Calculated properties

When La₂CoAlO₆ in #123 (at a pressure of 4 GPa) is calculated with DFT-PBEsol (remark: doubtful), the density of electronic states g(E) within roughly 0.2 eV on either side of the Fermi level is 0.259 states/eV per atom.